Within PBE0@PBE, the (11-20) surface of α-GeTe [R3m] (10.6 Å film) is found to have a calculated min. direct gap of 1.626 eV.

An In substitutional on Si (In<sub>Si</sub>) in ScVSi<sub>2</sub>S<sub>2</sub> [P4mm] (substituted fraction x = 1/8) was studied in GGA-PBEsol (remark: doubtful), where its net magnetic moment of the simulation cell (spin only) equals 1.434 μB.

Within AM05, a (0001) thin film of Sb (roughly 15 angstroms thick) is found to have a DOS near E<sub>F</sub> (about ±0.2 eV) of 0.121 states/eV per atom.

Ga<sub>4</sub>AlP<sub>5</sub> [I-4m2] was studied in GGA-PBE, where its lattice constant a equals 3.895 Å, its unit-cell parameter c equals 27.48 Å, its D<sub>calc</sub> equals 3.672 g/cc, its mean distance to the closest neighbouring atom equals 2.382 Å and its minimum interatomic distance equals 2.379 Å.

Ti<sub>2</sub>SiGe(1 0 0) [C2/m] (film 8.7 angstroms in thickness) was studied in r²SCAN, where its vacuum work function equals 3.72 eV.

GaAl<sub>2</sub>N<sub>3</sub>(1 0 0) [Cmc2<sub>1</sub>] (film 4.7 angstroms in thickness) was studied in RPBE (remark: doubtful: it includes the strain energy of another functional's geometry), where its E<sub>surf</sub> equals 2.34 J m-2.

Mg<sub>6</sub>SiSn<sub>2</sub> [Immm] was studied in GGA-PBE, where its atomic volume equals 24.6 Å³ per atom.

TaTe<sub>4</sub>(1 1 0) [P4/mcc] (film 14.1 angstroms in thickness) was studied in PET-MAD-S 1.6 (machine-learned potential), where its E<sub>surf</sub> equals 0.09 J m-2.

Within GGA-PBE, the (11-20) surface of TaP [P-6m2] (16.4 Å film) is found to have a DOS near E<sub>F</sub> (about ±0.2 eV) of 0.358 states/eV per atom.

Within GGA-PBEsol, PtAuSn<sub>8</sub> [C222] (remark: doubtful) is found to have a DOS near E<sub>F</sub> (about ±0.4 eV) of 0.418 states/eV per atom.

Within PBE+D3(BJ), a (001) thin film of MgO (roughly 8 angstroms thick) is found to have a calculated min. direct gap of 3.837 eV.

Within PBE0@PBE, InAlO<sub>3</sub>(1 0 0) [C2/m] (film 12.6 angstroms in thickness) is found to have a calculated electronic band gap of 4.84 eV.

Within GGA-PBE, Mn<sub>3</sub>Ir(10-10) [P6<sub>3</sub>/mmc] (film 4.5 angstroms in thickness) (remark: doubtful) is found to have an E<sub>surf</sub> of 2.78 J m-2.

Within GGA-PBE, the neutral H interstitial (H<sub>i</sub>) in TiZrN<sub>2</sub> [P4/mmm] (periodic cell with 32 atoms) is found to have a largest host-atom relaxation distance of 0.197 Å.

TiO<sub>2</sub>(0 0 1) [Pnma] (film 4.5 angstroms in thickness) was studied in GGA-PBEsol, where its conduction band minimum below the vacuum level equals 4.16 eV. When TiO2 (phase not stated) is measured, the electron affinity is 3.9 eV.

Within PBE+D3(BJ), a 2D sheet of 2H-TaS<sub>2</sub> (number of layers: 4) is found to have a mean distance to the closest neighbouring atom of 2.469 Å, a height difference Δz between the highest and lowest atoms of 20.76 Å and a mean layer spacing of 5.871 Å.